Calculated properties

HSE06 run on Sn2Si3C4Ge [R3m], at 1.5 GPa finished: calculated bandgap energy = 0.0 eV
PBE0 run on rhombohedral Al3GaInN5 [R3m, rhombohedral] finished: calculated bandgap energy = 3.0 eV
HSE06 run on orthorhombic Mn4CaSrP4 [Cmmm, orthorhombic] finished: calculated bandgap energy = 0.0 eV
r2SCAN0 run on Cd4Pb2Se5Te [P3m1], at 0.5 GPa finished: calculated bandgap energy = 1.8 eV
RS-DDH run on trigonal ZnHgCd4S6 [P3m1, trigonal] finished: calculated bandgap energy = 1.8 eV
HSE06+D3(BJ) run on rhombohedral Sc4SSe3Te2 [R3m, rhombohedral], lattice fixed to that of In4SSe3Te2 finished: calculated bandgap energy = 1.4 eV
optB88-vdW run on monoclinic Pb5Te3SSe [Cm, monoclinic] finished: calculated bandgap energy = 0.8 eV
PBEsol run on rhombohedral Al3ScInN5 [R3m, rhombohedral] finished: calculated bandgap energy = 1.5 eV
B1WC run on Si6GeC5 [P31m] finished: calculated bandgap energy = 2.4 eV
LDA run on tetragonal Ni2CdSi2 [I4/mmm, tetragonal] finished: calculated bandgap energy = 0.0 eV
HSE06 run on monoclinic Ga2Li2S3Se [C2, monoclinic], applied [001]–[010] shear of +6.75% finished: calculated bandgap energy = 3.9 eV
r2SCAN run on tetragonal Zr2Ti [I4/mmm, tetragonal] finished: calculated bandgap energy = 0.0 eV
TASK run on trigonal GaBP2 [P3m1, trigonal], biaxially strained by +1.6% in the (10-10) plane finished: calculated bandgap energy = 0.7 eV
optB86b-vdW run on ScInSb2Te6 [R3m], on the lattice of ScBiSb2Te6 finished: calculated bandgap energy = 0.0 eV
HSEsol run on NbTi2AlB [P4/mmm], on the lattice of HfTi2AlB finished: calculated bandgap energy = 0.0 eV
ωB97X run on rhombohedral Te2As2S [R-3m, rhombohedral], P = 1 GPa finished: calculated bandgap energy = 5.0 eV